DFT results

compound; case; theory; remark; result
hydroxylated wurtzite ZnO(0001), with 5.6 bridging OH per nm²; -; r2SCAN ΔSCF on r2SCAN+rVV10 geometries; "the slab has an unscreened polarization field; its calibration, in a metal, may not carry over"; Zn 2p3/2 core-level binding energy of an interior atom about 5 Å below the surface (relative to vacuum, calibrated against one experimental peak) 1024.07 eV
clean a-InGaZnO4 slab; "surface Zn atom (bonded to 3 O, and to F of the adsorbate; 1.5 Å below the adsorbate-free surface's top heavy atom) beside intact adsorbed MoF6, 0.86 nm⁻² coverage"; PBEsol ΔSCF on r2SCAN+rVV10 geometries; "its lab check passed, but had no case like this; one small patch, and a learned potential made the glass; partly dissociated, with a bond stretched by over 18%; its calibration, in a metal, may not carry over; a bond of the surface opens"; Zn 2p3/2 core-level binding energy (CLBE, from the surface's pre-adsorption vacuum level, aligned to one measured peak) 1027.38 eV